DFT results

r2SCAN run on orthorhombic TlVO(SO₄)₂ (P2₁2₁2₁) finished: S 3p orbital occupancy per atom = 1.2, normalized first moment of the occupied S 3p projected density of states about the VBM = -6.14 eV, O 2p orbital occupancy per atom = 4.8, normalized first moment of the occupied O 2p projected density of states about the VBM = -2.95 eV
r2SCAN run on monoclinic VSbS₂ (C2/c) finished: V 3d orbital occupancy per atom = 3.7, occupied V 3d band centre relative to EF = -2.22 eV, Sb 5s orbital occupancy per atom = 1.9, occupied Sb 5s band centre relative to EF = -8.94 eV, Sb 5p orbital occupancy per atom = 2.8, occupied Sb 5p band centre relative to EF = -3.41 eV
r2SCAN+U run on monoclinic Tl₂CrPu₃O₁₂ (C2/m) finished: Tl 6s orbital occupancy per atom = 1.9, normalized first moment of the occupied Tl 6s projected density of states about the VBM = -3.11 eV, Tl 6p orbital occupancy per atom = 0.3, normalized first moment of the occupied Tl 6p projected density of states about the VBM = -3.45 eV, Cr 3d orbital occupancy per atom = 4.0, normalized first moment of the occupied Cr 3d projected density of states about the VBM = -2.42 eV
r2SCAN run on orthorhombic Mg₂Ag₃Ga₃ (Pmmm) finished: Ag 4d orbital occupancy per atom = 9.8, occupied Ag 4d band centre relative to EF = -5.46 eV, Ga 4s orbital occupancy per atom = 1.4, occupied Ga 4s band centre relative to EF = -6.16 eV, Ga 4p orbital occupancy per atom = 2.7, occupied Ga 4p band centre relative to EF = -3.41 eV
r2SCAN run on Pd6AgZn2 (Fmmm) finished: Pd 4d orbital occupancy per atom = 9.5, occupied Pd 4d band centre relative to EF = -2.35 eV, Ag 4d orbital occupancy per atom = 9.8, occupied Ag 4d band centre relative to EF = -4.54 eV, Zn 3d orbital occupancy per atom = 10, occupied Zn 3d band centre relative to EF = -6.98 eV
r2SCAN run on BaMg4Ge3 (P4/mmm) finished: Ba 5p orbital occupancy per atom = 6.0, occupied Ba 5p band centre relative to EF = -13.79 eV, Ge 4s orbital occupancy per atom = 1.7, occupied Ge 4s band centre relative to EF = -8.60 eV, Ge 4p orbital occupancy per atom = 4.2, occupied Ge 4p band centre relative to EF = -2.38 eV
r2SCAN run on cubic Nb₃Mo₁₃ (Pm3̄m) finished: Nb 4d orbital occupancy per atom = 4.2, occupied Nb 4d band centre relative to EF = -2.54 eV, Mo 4d orbital occupancy per atom = 5.2, occupied Mo 4d band centre relative to EF = -2.65 eV
r2SCAN+rVV10 run on Cs3LaPm2S6 (C2/m) finished: S 3p orbital occupancy per atom = 4.9, normalized first moment of the occupied S 3p projected density of states about the VBM = -1.10 eV